Computed values

Calculations on K7P3 in P21/m with r2SCAN+rVV10 yield an energy of formation of -0.36 eV/atom.
With HSE, we obtain for HgNa2O4Zr in P2/c, No. 13 a calculated least direct gap of 3.36 eV and a density of 6.26 g/cm³.
With r2SCAN+U, we obtain for diiron trioxide in P-6m2, No. 187 a gain of the lowest order found, collinear or not, over the try's own of 18.0 meV per magnetic atom, a gain of a non-collinear order with the crystal held of 21.2 meV per magnetic atom, an angle between the nearest spins that lie on no one line of 120 °, a gain of a non-collinear order over the lowest collinear one of 18.0 meV per magnetic atom, a gain of a non-coplanar order over the lowest flat or collinear one of 0.0 meV per magnetic atom and a lead of the lowest order, collinear or not, over parallel spins of 372 meV per magnetic atom.
Calculations on Ca2Cu3Mn3O24Tc8 in Pmmm, No. 47 with r2SCAN+U, by a search for non-collinear orders yield a net moment with spins free to turn of 1.18 μB per formula unit.
With HSE, we obtain for Mn3MoO6 in R3, No. 146 a calculated least direct gap of 2.34 eV, a density of 5.19 g/cm³ and an energy above competing phases of 49 meV/atom.
With r²SCAN, we obtain for MnNiSc6 in R3m, No. 160 a largest atomic moment of 3.79 μB, a magnetisation of 0.00 T, a size of the spin polarisation at Fermi level of 0.00 % and a lead of parallel spins over the best other order of -23 meV per magnetic atom.
Calculations on dicopper selenide in C2/m, No. 12 with HSE yield a calculated least direct gap of 0.69 eV and a calculated band gap with spin-orbit coupling of 0.66 eV. In experiments on Cu2Se (cubic, Fm-3m), the band gap is 1.4 eV (indirect). In experiments on Cu2Se (fluorite, Fm-3m), the band gap is 1.2 eV (300 K, direct, uncertain).
With revTPSS, we obtain for BReTa in Pmma, No. 51 a bulk modulus of 337 GPa.
Calculations on Fe2MnNi3O8 in Imma, No. 74 with r2SCAN+U yield a bulk modulus of 191 GPa.
With r2SCAN+rVV10, we obtain for AuGd2PdSe5 in P21/m, No. 11 (remark: the magnetic order is undecided) a largest atomic moment of 7.01 μB, a magnetisation of 0.00 T, a size of the spin polarisation at Fermi level of 0.00 % and a lead of parallel spins over the best other order of -3 meV per magnetic atom.
Calculations on AlBO5V in P21/c, No. 14 with r2SCAN+U yield an energy of formation of -2.79 eV/atom.
Calculations on AuCoCuSe3 in P21/m, No. 11 with r2SCAN+rVV10 yield an energy of formation of -0.22 eV/atom.